Simulation summary

1. orthorhombic KZnAuSe₂ in No. 67: MS1 formation enthalpy -0.71 eV/atom
2. hexagonal Hf₂SiN in No. 194: MS2 formation enthalpy -1.14 eV/atom
3. tetragonal Y₃Ag₂Al in No. 123: SevenNet-l3i5 (machine-learned potential) formation enthalpy -0.39 eV/atom
4. cubic ScZr₃O in No. 221: DFT-PBEsol formation enthalpy -1.16 eV/atom
5. monoclinic PdTa₂S₄Se₂ in No. 12: rev-vdW-DF2 formation enthalpy -0.95 eV/atom
6. monoclinic TaSn₃S₅Te₂Se in No. 6: rVV10 formation enthalpy -0.47 eV/atom
7. orthorhombic Ti₂TaMo₃ in No. 65: RPA@r2SCAN formation enthalpy -0.04 eV/atom
8. cubic CaCu₄Tl in No. 216: vdW-DF-C09 formation enthalpy -0.11 eV/atom
9. rhombohedral Cu₅Pd in No. 155: SevenNet-l3i5 (machine-learned potential) formation enthalpy -0.07 eV/atom
10. monoclinic Cd₂Zn₄S₂TeSe₃ in No. 5: r2SCAN+D3(BJ) (remark: doubtful: it includes the strain energy of another functional's geometry) formation enthalpy -0.77 eV/atom
11. Zr3Ag2PdAl3 in P-62m: SevenNet-l3i5 (machine-learned potential) formation enthalpy -0.48 eV/atom
12. cubic Ca₆HfS₈ in No. 225: MACE-MPA-0 (machine-learned potential) formation enthalpy -2.06 eV/atom